Computed values

## PtSSe, isolated sheet
r2SCAN meta-GGA results
DOS within ~0.4 eV of E<sub>F</sub>: 0.001 states/eV per atom

## W<sub>5</sub>Mo<sub>2</sub> (space group No. 139), molybdenum-site niobium (NbMo), x_Nb = 25%
DFT (PBE) results
DOS within ~0.4 eV of E<sub>F</sub>: 0.477 states/eV per atom

## SnSi<sub>2</sub>Ge<sub>3</sub> (space group No. 156), germanium-site bismuth (BiGe) (next to 4 Si), 1/12 substitution
DFT (PBEsol) results
DOS within ~0.4 eV of E<sub>F</sub>: 0.160 states/eV per atom

## half-Heusler DyNiSb
DFT (PBEsol) results
remark: doubtful
DOS within ~0.4 eV of E<sub>F</sub>: 2.009 states/eV per atom
spin polarization near the Fermi level: -90.80 %

## HfZrS<sub>2</sub>Te<sub>2</sub> (space group No. 156)
DFT-LDA results
DOS within ~0.4 eV of E<sub>F</sub>: 0.231 states/eV per atom

## SnSi4GeC4 (space group Cm)
revPBE results
DOS within ~0.4 eV of E<sub>F</sub>: 0.085 states/eV per atom

## Fe<sub>5</sub>Co (space group No. 164), iron-site copper (CuFe) (site 3 of 3), -0.8% (0001) biaxial strain ({111} of the parent cubic lattice), 20% Cu-doped
DFT (PBE) results
DOS within ~0.4 eV of E<sub>F</sub>: 1.168 states/eV per atom
spin polarization near the Fermi level: -18.53 %
net spin magnetisation per cell: 10.73 μB
maximum local spin moment: 2.268 μB

## Hf<sub>2</sub>ZrCN<sub>2</sub> (space group No. 107), hafnium-site titanium (TiHf) (next to 1 C and 5 N), x_Ti = 25%
DFT (PBEsol) results
DOS within ~0.4 eV of E<sub>F</sub>: 0.282 states/eV per atom